DFT results

| crystal | space group | system | method | CBM effective mass [m_0] | measured |
|---|---|---|---|---|---|
| c-BP | - | +0.8% uniaxial strain along [001] | r2SCAN | 0.30 | unstrained BP (zincblende, F-43m): electron mass = 0.67 m_e (300 K) |
| layered LiRhO2 | - | - | PBEsol | 1.10 | - |
| 3C-SiC | F-43m | - | PBE | 0.29 | electron mass = 0.31 m_e (zincblende) |
| tin oxide (SnO2) | I-42d | - | PBEsol | 0.50 | SnO2 (P42/mnm): electron mass = 0.3 m_e (density-of-states) |
| YPS4 | I-4 | on the lattice of InPS4 | PBEsol | 5.76 | - |
| magnesium zinc oxide (MgZn2O3) | I4/mmm | - | MS2 | 0.23 | - |
| cristobalite-type BAsO4 | I-4 | at 10 GPa | mBJ | 0.81 | - |
| ordered In0.5Sc0.5N | P-4m2 | - | PBE | 0.27 | - |